r²SCAN gives Ca2HfZrO6 (P21/c) a ΔE_f of -3.62 eV per atom. r2SCAN+U gives monoclinic Cs2Ni(PO4)(OH) (Cc) an average volume per atom of 17.6 A^3/atom. r²SCAN predicts that cubic ScFeRhGe (F-43m) (NSP calculation) has a rigidity modulus of 100 GPa and a Young's modulus of elasticity of 255 GPa. r²SCAN gives tetragonal La2EuS4 (I-42d) (remark: the magnetic order is undecided) a largest atom-resolved magnetic moment of 6.79 μ_B, a volume magnetization μ_0M of 0.49 T and an energy of the lowest non-ferromagnetic order relative to the ferromagnetic state of 1 meV per magnetic atom. PBE predicts that Al3CrO6 (R3) has a rigidity modulus of 134 GPa and a Young's modulus of elasticity of 336 GPa. r²SCAN predicts that NbMnB (P-62m) has a D_calc of 7.97 g cm⁻³, an E_coh per atom of 5.78 eV per atom and a DOS(E_F) of 0.397 per eV per atom. r2SCAN+rVV10 gives orthorhombic LiTiNS (Pmmn) a D_calc of 3.08 g cm⁻³, an energy above the convex hull of competing phases of 56 meV atom⁻¹ and an E_coh per atom of 5.20 eV per atom. r2SCAN+D4 gives triclinic PtGaI5Cl2 (P-1) a D_calc of 5.08 g cm⁻³. r²SCAN predicts that rhombohedral KPdCrF6 (R3) has a largest atom-resolved magnetic moment of 2.46 μ_B, a volume magnetization μ_0M of 0.44 T and an energy of the lowest non-ferromagnetic order relative to the ferromagnetic state of 17 meV per magnetic atom. PBE predicts that hexagonal BaB2O3F2 (P6_3cm) has a total magnetic moment per atom of 0.00 μ_B/atom. r²SCAN gives tetragonal MgFeGe (P4/nmm) a largest atom-resolved magnetic moment of 2.69 μ_B, a volume magnetization μ_0M of 0.61 T, an absolute DOS spin polarization at E_F of 9 % and an energy of the lowest non-ferromagnetic order relative to the ferromagnetic state of 6 meV per magnetic atom. r2SCAN+D4 predicts that trigonal (SCl3)(SO3Cl) (P3) has a total magnetic moment per atom of 0.00 μ_B/atom. r²SCAN gives Na11Pt2Au7 (Cm) a ΔE_f of -0.31 eV per atom. r²SCAN gives cubic Sc4Rh7Si6 (Im-3m) a D_calc of 6.93 g cm⁻³, an energy above the convex hull of competing phases of -21 meV atom⁻¹, an E_coh per atom of 5.95 eV per atom and a DOS(E_F) of 0.47 per eV per atom. r2SCAN+U gives rhombohedral KMnCl4 (R-3) a ΔE_f of -1.59 eV per atom. r²SCAN gives Li3Ni4MnO8 (P1) a theoretical band gap of 0.16 eV. G0W0@r2SCAN predicts that perovskite CsCaH3 (Pm-3m) has a theoretical E_g,dir − E_g (G0W0, no excitonic effects) of 0.00 eV. HSE06 predicts that trigonal Au3IrI6 (P312) has a theoretical band gap of 2.33 eV. r2SCAN+U+rVV10 predicts that tetragonal Rb2CuFeCl6 (I4/mmm) (remark: the magnetic order is undecided) has a largest atom-resolved magnetic moment of 3.46 μ_B, a volume magnetization μ_0M of 0.15 T and an energy of the lowest non-ferromagnetic order relative to the ferromagnetic state of 1 meV per magnetic atom. r2SCAN+rVV10 predicts that cubic Tl2IBr (Fm-3m) has a D_calc of 7.57 g cm⁻³, an energy above the convex hull of competing phases of 16 meV atom⁻¹ and an E_coh per atom of 2.73 eV per atom. r²SCAN predicts that Dy2CuGe4O12 (P-1) (remark: 4f moments left out; the magnetic order is undecided) has a largest atom-resolved magnetic moment of 0.71 μ_B, a volume magnetization μ_0M of 0.05 T and an energy of the lowest non-ferromagnetic order relative to the ferromagnetic state of 0.0 meV per magnetic atom. r²SCAN gives KLi2AlF6 (P6322) a D_calc of 2.47 g cm⁻³, an energy above the convex hull of competing phases of 27 meV atom⁻¹ and an E_coh per atom of 4.74 eV per atom. r2SCAN+rVV10 gives orthorhombic CuTe2Cl (Pcca) a ΔE_f of -0.37 eV per atom. r²SCAN gives tetragonal Ba2HfO4 (I4/mmm) (remark: without LO-TO splitting) an ω_max(Γ) of 544 cm^-1.